First-principles data

1. AlO4Ta (001) (space group No. 13), film 7.4 angstroms in thickness: GGA-PBE ionization energy 6.60 eV
2. HLi4N (110) (space group No. 88), film 8.5 angstroms in thickness: LAK ionization energy 3.58 eV